DFT results

| Compound | Symmetry | System | Functional | Remark | Result |
|---|---|---|---|---|---|
| boron nitride (BN) | No. 216 | O–S complex (O_N–S_N), lowest-energy structure taken separately for each charge | DD-r2SCAN | the pair may not be bound; not checked against measurements | minimum eigenvalue of the elastic dipole tensor P(q = +2), electron chemical potential at the VBM (positive for a defect that expands the host) 24.1 eV; intermediate principal value of the force dipole tensor (elastic dipole, positive for dilation of the crystal) in the +2 charge state, E_F at the valence band top 26.5 eV; highest principal component of the elastic dipole tensor, P_max (charge state +2, Fermi level at the valence band maximum, positive for expansion of the host) 27.0 eV |
| clean Au(111) surface after uptake of 27.5 O atoms/nm² | - | reaction O(g) → O(surface), 0.87 nm² supercell | r2SCAN+rVV10 | this method missed its lab check; a rebuilt layer, which a real surface needn't reach | coverage-averaged reaction energy, 0 → this coverage -2.97 eV |
| the reaction SiH4* + Br* → SiH3* + HBr* on Si-terminated tetragonal MoSi2(112) precovered with 6.5 Br per nm² | - | 1.24 nm² cell | r2SCAN+rVV10//rev-vdW-DF2 | not checked against measurements; the surface itself rearranges; the layer rearranges into a higher form than its reference, and a lower one may exist; the layer has a lower arrangement that the search missed | surface reaction energy ΔE, each adsorbate in its own cell 1.02 eV |
| HfZrO4 | Pc | F on O's site next to Ti on Hf's site, polar orthorhombic phase, Hf and Zr in alternate (001) planes, charge +1, on the O site with 2 Hf at 2.04 to 2.13 Å and 1 Zr at 2.17 Å, atom: Ti with 6 O at 1.87 to 2.25 Å and 1 F at 2.34 Å, part of the defect | r2SCAN meta-GGA | - | ground-state Bader charge of Ti 2.32 e |
| otherwise H-covered 4H-SiC(11-20) | - | reaction SiCl2(g) + CH3* → CH2(SiHCl2)* (insertion in a surface bond) at a surface Si atom, a neighbouring C bears H, 1.07 nm² cell | transition-state theory on HSE06-D3(BJ)//r2SCAN+rVV10 | not checked against measurements; a higher saddle may lie on the way | log10 of the number of barrier crossings per second per free site from the gas at 1 Torr and 1100 °C -3.4; log10 of the number of barrier crossings per second per free site from the gas at 1 Torr and 1350 °C -2.5; log10 of the number of barrier crossings per second per free site from the gas at 1 Torr and 1600 °C -1.8; log10 of the first-order rate constant in s⁻¹ for barrier crossing from the adsorbed state at 1100 °C 4.6; log10 of the first-order rate constant in s⁻¹ for barrier crossing from the adsorbed state at 1350 °C 5.9; log10 of the first-order rate constant in s⁻¹ for barrier crossing from the adsorbed state at 1600 °C 6.8 |
| Cp-to-CHCHCHCHCH conversion on Cu(111) (both species adsorbed) | - | - | r2SCAN+rVV10//rev-vdW-DF2 | not checked against measurements | surface reaction energy ΔE, each adsorbate in its own cell 1.31 eV |
| Ti(N(CH3)2)4(gas) + 2 SiHCl3(gas) → TiSi2(solid) + 4 HCN(gas) + 4 CH4(gas) + 6 HCl(gas) | - | - | RPBE//rev-vdW-DF2 | this method missed its lab check, putting depositions too far uphill | reaction energy (electronic) 7.79 eV; reaction free energy at 200 °C with each gas at 1 bar -0.55 eV; reaction free energy at 300 °C with each gas at 1 bar -2.08 eV; reaction free energy at 400 °C with each gas at 1 bar -3.59 eV |
| molybdenite (moly disulfide) | No. 194 | C–N complex (C_S–N_S), 2H polytype, at the measured lattice, charge -1, C3v symmetry, atom: the defect's C, with 1 N and 3 Mo as neighbours | r2SCAN meta-GGA | - | Einstein wavenumber ν̃_E in the stiffest direction with the remaining atoms held fixed 711 cm⁻¹; single-atom vibrational frequency along the axis of intermediate stiffness with all other atoms frozen 708 cm⁻¹; Einstein wavenumber along the softest principal axis (all other atoms fixed) 589 cm⁻¹ |
| (10-10)-oriented AlN surface, otherwise free of adsorbates | - | reaction SiH3* → SiH2* + H* (decomposition of an adsorbed fragment; the group's H moves to a surface Al atom that is three or more bonds from its site, and its Si atom bonds to a surface N atom that is two bonds from its site) at two bonded surface atoms (Al-H and N-SiH3), cell area 1.23 nm² | r2SCAN+rVV10 | - | change in the cell's outward dipole with the products adsorbed, from the surface before the step -0.19 e Å |
| GaAs(110) with Ga-OH and As-H surface groups, one on each top Ga and As atom | - | reaction O-H* + TiCl4 → O-TiCl3* + HCl (first ligand exchange), 1.35 nm² supercell | HSE06-D3(BJ)//r2SCAN+rVV10 | not checked against measurements | adsorption energy before reaction (negative if bound) -1.32 eV; reaction energy from separated reactants to separated products -0.86 eV; overall reaction energy at the best site found, separated reactants to separated products -0.97 eV; reaction energy ΔE, separated reactants → adsorbed products (before desorption) -1.19 eV; desorption energy of the gaseous product 0.33 eV |
| Ca and Si co-doped wurtzite AlN (16.7% and 16.7% of cation sites, respectively) | - | (0001)-oriented film at +2% biaxial strain, single Al32Ca8Si8N48 special quasirandom structure, lowest unconstrained polarization-switching path found for 48 formula units | r2SCAN+rVV10 | not checked against measurements | ferroelectric switching energy barrier 65.6 meV per formula unit |
| amorphous GaZnO_x (Ga/Zn = 5/1) | - | O atom (bonded to 3 Ga; 3.50 Å from the defect) at interstitial H (charge +1; as a hydroxyl; nearest metals Ga at 2.4 Å, Zn at 2.6 Å, Ga at 2.6 Å, Zn at 3.1 Å and Ga at 3.1 Å) | r2SCAN meta-GGA | not checked against measurements; a learned potential made the glass; includes a lasting rearrangement of the glass; without the cell's charged background, about 0.2 eV higher per unit of positive charge; with the core hole its sign may differ | O 1s binding energy shift in the initial-state approximation, relative to the O mean in the pristine film 0.43 eV; initial-state O 1s core-level binding energy shift relative to the same atom in the defect-free structure 0.16 eV |